Calculated properties

With r²SCAN, with independent particles, we obtain for Ba3HfTa2S9 [P63/mmc] (gap: own, wavelength: 248, period: 100, width: 30, height: 150) a Re(ñ) of the film at 248 nm of 2.24 and a thin-film extinction coefficient (k) at λ = 248 nm of 1.30.